Simulation summary

Q: What does GGA-PBE give for the fcc Co(111) surface (4.1 Å film)?
A: The mean NN distance is 2.392 Å, the distance between the top and bottom atomic planes of the slab is 1.912 Å and the shortest interatomic distance d_min is 2.392 Å.

Q: What does GGA-PBEsol give for the rhombohedral ordered Sr₀.₂Ca₀.₈S(11-20) surface (space group No. 166) (8.1 Å film)?
A: The mean NN distance is 2.724 Å, the distance between the top and bottom atomic planes of the slab is 6.175 Å and the shortest interatomic distance d_min is 2.681 Å.

Task: estimate the r2SCAN+D3(BJ) result for a sheet of orthorhombic ordered W₀.₅Mo₀.₅Te₂ (space group No. 31) (1 layer).
Answer: mean NN distance 2.738 Å, vertical distance between the top and bottom atoms 4.131 Å, lattice parameter a 3.476 Å and b-axis lattice constant 6.297 Å

Q: What does GGA-PBEsol give for the β-NiAl(110) surface (18.2 Å film)?
A: The mean NN distance is 2.456 Å, the distance between the top and bottom atomic planes of the slab is 16.35 Å and the shortest interatomic distance d_min is 2.390 Å.

Task: estimate the PBE+D3(BJ) result for a sheet of Sn2GeSe6 (space group C2/m) (2 layers).
Answer: mean NN distance 2.644 Å, vertical distance between the top and bottom atoms 9.263 Å and mean interlayer d-spacing 5.978 Å

Q: What does GGA-PBEsol give for the (010) surface of Ta3Nb2C5 (space group Immm) (4.4 Å film)?
A: The mean NN distance is 2.132 Å, the distance between the top and bottom atomic planes of the slab is 2.285 Å and the shortest interatomic distance d_min is 2.114 Å.

Task: estimate the GGA-PBEsol result for the (110) facet of cubic LuNiP (lutetium nickel phosphide) (space group No. 216) (8.2 Å film).
Answer: mean NN distance 2.379 Å, distance between the top and bottom atomic planes of the slab 6.681 Å and shortest interatomic distance d_min 2.297 Å

Q: What does GGA-PBE give for the (010) facet of monoclinic CaMgC₄ (calcium magnesium carbide) (space group No. 8) (7.4 Å film)?
A: The mean NN distance is 1.607 Å, the distance between the top and bottom atomic planes of the slab is 6.178 Å and the shortest interatomic distance d_min is 1.254 Å.

Q: What does GGA-PBE give for the rhombohedral HfSiC₂(11-20) surface (space group No. 160) (8.3 Å film)?
A: The mean NN distance is 1.942 Å, the distance between the top and bottom atomic planes of the slab is 6.967 Å and the shortest interatomic distance d_min is 1.820 Å.

Task: estimate the GGA-PBEsol result for the (001) surface of MnFeAl2Sn2 (space group P-4m2) (12.0 Å film).
Answer: mean NN distance 2.547 Å, distance between the top and bottom atomic planes of the slab 9.855 Å and shortest interatomic distance d_min 2.432 Å

Task: estimate the GGA-PBE result for the orthorhombic ordered W₀.₅Mo₀.₅C(100) surface (space group No. 44) (4.4 Å film).
Answer: mean NN distance 2.083 Å, distance between the top and bottom atomic planes of the slab 2.728 Å and shortest interatomic distance d_min 2.039 Å

Q: What does GGA-PBE give for the (11-20) surface of A-type Y2O3 (space group P-3m1) (3.7 Å film)?
A: The mean NN distance is 2.121 Å, the distance between the top and bottom atomic planes of the slab is 2.068 Å and the shortest interatomic distance d_min is 2.097 Å.

Q: What does DFT-LDA give for the (11-20) facet of rhombohedral TiTa₃C₃ (titanium tantalum carbide) (space group No. 160) (7.7 Å film)?
A: The mean NN distance is 2.060 Å, the distance between the top and bottom atomic planes of the slab is 6.131 Å and the shortest interatomic distance d_min is 2.008 Å.

Task: estimate the GGA-PBEsol result for the (11-20) surface of Li2ClBr (space group P3m1) (4.0 Å film) (remark: doubtful).
Answer: mean NN distance 2.304 Å and shortest interatomic distance d_min 2.258 Å

Task: estimate the PBE+D3(BJ) result for a sheet of orthorhombic GeAsSe (space group No. 52) (3 layers).
Answer: mean NN distance 2.413 Å, vertical distance between the top and bottom atoms 15.02 Å and mean interlayer d-spacing 5.810 Å

Q: What does r²SCAN give for the MnP-type WP(001) surface (space group No. 62) (12.5 Å film)?
A: The mean NN distance is 2.450 Å, the distance between the top and bottom atomic planes of the slab is 11.50 Å and the shortest interatomic distance d_min is 2.413 Å.